Computed values

Within transition-state theory on ωB97M-V//r2SCAN+rVV10, the reaction OH* + HCOOH → O2CH* + H2O on methylated a-SiO2 representing SiOCH, with surface densities of 2.8 nm⁻² for Si-CH3 and 1.4 nm⁻² for OH (1.45 nm² surface unit cell, gas-phase pressure of 10 Pa) (remark: r2SCAN+rVV10 missed its lab check on sticking probabilities; one patch of a glass that a learned potential made; the saddle covers only part of the step; the slab may have a lower form) is found to have an Ea(from adsorbed state, 250 °C) in the Arrhenius rate law of 0.96 eV, a lg(k/s⁻¹) for the reaction starting from the adsorbed state, 250 °C of 2.1, a log kb (base 10, backward reaction, s⁻¹) at 250 °C of 5.3 and a log10 of the reaction probability at 250 °C of -8.1.